Calculated properties

At the r2SCAN level, Cs2 S2 Te1 (No. 36) shows a lowest ω$_{opt}$(Γ) (< 0 if imaginary) of 32.96 1/cm.
At the r²SCAN+D3(BJ)-ATM level, Nb1 O4 Y1 (No. 13) shows a lowest ω$_{opt}$(Γ) (< 0 if imaginary) of 140.6 1/cm, an average electronic part of the relative permittivity of 4.558 and a long-wavelength refractive index n$_∞$ averaged over polarisation directions of 2.135.